Simulation summary

## Ba₃CoC₄ in C2/m, no. 12
r2SCAN meta-GGA results
5p-projected electron count per Ba site in the occupied bands: 6.0
occupied Ba 5p band centre relative to E_F: -14.06 eV
3d-projected electron count per Co site in the occupied bands: 7.9
occupied Co 3d band centre relative to E_F: -1.76 eV
2p-projected electron count per C site in the occupied bands: 3.5
occupied C 2p band centre relative to E_F: -4.54 eV